DFT results

| Compound | Space group | System | Theory | Remark | Result |
|---|---|---|---|---|---|
| orthorhombic CuMg$_7$Pb$_4$ | Imm2 | middle pair | HSE06 | - | density of states within about 0.4 eV of the Fermi level 0.181 states/eV per atom |
| tetragonal MgPd$_6$W | P4/mmm | neutral palladium-site vacancy (next to 2 Mg, 8 Pd and 2 W), 32 atoms per supercell | PBEsol | - | density of states within about 0.4 eV of the Fermi level 0.476 states/eV per atom |
| (0 1 0) monoclinic In$_4$Sn$_5$ surface | C2/m | 7.2 Å thick | HSE06 | doubtful | density of states within about 0.2 eV of the Fermi level 0.256 states/eV per atom |
| Mg2SeTe | P3m1 | - | HSE06 | - | calculated smallest direct gap 2.646 eV |
| KAgZrF6 | P312 | neutral H interstitial, 27-atom cell | optB86b-vdW | - | net spin moment of the cell 1 μB; largest spin moment on one atom 0.255 μB |
| (11$\bar{2}$0) hexagonal lead sulfide surface | P6$_3$/mmc | 6.1 Å thick | r2SCAN | - | surface energy 0.57 J/m2 |
| orthorhombic BaCa$_2$Se$_4$Zn | Cmcm | lutetium incorporated on the barium sublattice, 25% Lu-doped | SCAN+rVV10 | doubtful | net spin moment of the cell 0.185 μB; largest spin moment on one atom 0.016 μB |
| UCdO4 | R-3m | Tl substituting for Cd, 1 in 4 | PBEsol | doubtful: the moment doesn't fit the electron count, so bands are partly filled on this k-mesh | net spin moment of the cell 0.834 μB; largest spin moment on one atom 0.159 μB |
| Mg5Y6Bi | Immm | neutral Bi-on-Mg antisite (site 1 of 3), 24-atom cell | r2SCAN+SOC | - | density of states within about 0.4 eV of the Fermi level 0.682 states/eV per atom |
| trigonal IrLaSb | P31m | neutral antimony on the iridium site (next to 6 La and 3 Sb), 27 atoms per supercell | optB88-vdW | - | density of states within about 0.4 eV of the Fermi level 0.493 states/eV per atom |
| GaAl5As6 | P-4m2 | Ge substituting for Ga, 1 in 4 | LDA | doubtful | net spin moment of the cell 0.000 μB; largest spin moment on one atom 0.000 μB |
| monoclinic Ag$_2$Au$_6$Zn$_3$ | C2/m | - | PET-OMat-S (machine-learned potential) | - | shear modulus (Hill average) 20.90 GPa; Young's modulus (Hill average) 59.00 GPa; Poisson's ratio (Hill average) 0.411; longitudinal speed of sound in a polycrystal 3.138 km/s; transverse speed of sound in a polycrystal 1.217 km/s; elastic Debye temperature 159.6 K |
| hexagonal Mo$_3$S$_6$Se$_2$V | P$\bar{6}$m2 | neutral selenium-site vacancy, 36 atoms per supercell | r2SCAN | - | net spin moment of the cell 5 μB; largest spin moment on one atom 1.704 μB |
| triclinic MgPb$_5$S$_2$Se$_4$ | P$\bar{1}$ | antimony incorporated on the lead sublattice (next to 6 Se), sublattice concentration 1/20 | HSE06 | - | calculated widest gap near the Fermi level 1.127 eV; calculated gap between filled and empty levels 0.000 eV |
| tetragonal CCoLa$_2$Mg | P4/mmm | neutral carbon interstitial, 30 atoms per supercell | HSE06 | - | density of states within about 0.4 eV of the Fermi level 0.472 states/eV per atom |
| monoclinic Co$_3$Ni$_2$PtRh$_2$ | Cm | - | PBEsol | - | density of states within about 0.4 eV of the Fermi level 1.320 states/eV per atom; spin polarisation near the Fermi level -31.22 %; largest spin moment on one atom 1.890 μB; energy of mixing from Co5PtNi2 and Rh5PtNi2 in the Cm structure 14.70 meV/atom |